First-principles data

RbGaSbH [P3m1]; r²SCAN+D4 (remark: doubtful: it includes the strain energy of another functional's geometry); E_form: -0.41 eV atom⁻¹
SrLa2Al2Ge4 [Cm]; vdW-DF-cx (remark: doubtful: it includes the strain energy of another functional's geometry); E_form: -0.65 eV atom⁻¹
Rb2BaCd2Se4 [C2/m]; AM05 (remark: doubtful: it includes the strain energy of another functional's geometry); E_form: -1.24 eV atom⁻¹
TiPSe [Immm]; LDA (remark: doubtful: it includes the strain energy of another functional's geometry); E_form: -1.07 eV atom⁻¹